| compound | space group | case | functional | remark | result |
|---|---|---|---|---|---|
| In₆NP₅ | P3m1 | Si-on-N substitution (Si_N), substitution level 1/4 | HSE06 hybrid DFT | doubtful | cell spin magnetic moment 1 μ_B |
| h-MnLiBO₃ | - | neutral F in an interstitial position (Fᵢ), periodic cell with 36 atoms | DFT (PBEsol) | not the ground state | cell spin magnetic moment 29 μ_B; maximum local spin moment 4.162 μ_B |
| SiC₂N₄ | Pn3̄m | Re-on-Si substitution (Re_Si), substitution level 1/8 | r2SCAN meta-GGA | - | cell spin magnetic moment 1 μ_B; maximum local spin moment 0.363 μ_B |
| GaScO₃ | R3 | Ti-on-Sc substitution (Ti_Sc) (site 1 of 2), substitution level 1/8 | r²SCAN+D3(BJ)-ATM | - | cell spin magnetic moment 1 μ_B; maximum local spin moment 0.652 μ_B |
| Ta₂SrBa₃O₉ | P3̄m1 | Cs-on-Ba substitution (Cs_Ba) (12-fold site), doped with 11.1% cesium | r²SCAN+D3(BJ) | - | cell spin magnetic moment 1 μ_B; maximum local spin moment 0.115 μ_B |
| InBr | Cmcm | Cd substituting for In, 1 in 12 | PBEsol+D3 | doubtful | cell spin magnetic moment 0.264 μ_B; maximum local spin moment 0.083 μ_B |
| Sn₂HfGeO₈ | Cmmm | neutral missing Sn atom (V_Sn), periodic cell with 24 atoms | TM | - | cell spin magnetic moment 4.001 μ_B; maximum local spin moment 0.641 μ_B |
| ZrFeBr₆ | C2/m | In-on-Fe substitution (In_Fe), substitution level 1/4 | rMS-RPBEl | - | cell spin magnetic moment 3.034 μ_B; maximum local spin moment 3.558 μ_B |
| WSrO₄ | C2/c | Bi-on-W substitution (Bi_W), substitution level 1/4 | DFT (PBEsol) | doubtful: it relaxed to a cell whose proportions differ from the given one's by over 8% | cell spin magnetic moment 1 μ_B; maximum local spin moment 0.142 μ_B |
| Pt₆MnY | P4/mmm | neutral missing Pt atom (V_Pt) (next to 2 Mn, 8 Pt and 2 Y), periodic cell with 32 atoms | DFT (PBEsol) | doubtful | cell spin magnetic moment 16.44 μ_B |
| CuInTe2 | I-42d | Ta substituting for In, 1 in 8 | DFT-LDA | - | cell spin magnetic moment 1.926 μ_B; maximum local spin moment 1.361 μ_B |
| In₃P₂Sb | P3m1 | neutral P self-interstitial (Pᵢ), periodic cell with 48 atoms | r2SCAN meta-GGA | doubtful: the moment doesn't fit the electron count, so bands are partly filled on this k-mesh | cell spin magnetic moment 0.556 μ_B; maximum local spin moment 0.144 μ_B |
| SrS₃ | Aea2 | Lu-on-Sr substitution (Lu_Sr), doped with 25% lutetium | vdW-DF-cx | doubtful: the moment doesn't fit the electron count, so bands are partly filled on this k-mesh | cell spin magnetic moment 0.755 μ_B; maximum local spin moment 0.150 μ_B |
| ordered ZnS₀.₃₇₅Se₀.₃₇₅Te₀.₂₅ | P3m1 | As-on-Te substitution (As_Te) (site 1 of 2), substitution level 1/6 | DD-RSH-CAM | doubtful | cell spin magnetic moment 0.000 μ_B; maximum local spin moment 0.000 μ_B |
| In₂ZnGeO₆ | R3 | Mg-on-In substitution (Mg_In) (site 1 of 2), substitution level 1/8 | DFT (PBEsol) | doubtful | cell spin magnetic moment 0.468 μ_B; maximum local spin moment 0.027 μ_B |
| Lu₂Si₂O₇ | C2/m | H-on-O substitution (H_O) (site 3 of 3), substitution level 1/28 | r²SCAN+rVV10 | - | cell spin magnetic moment 1 μ_B; maximum local spin moment 0.096 μ_B |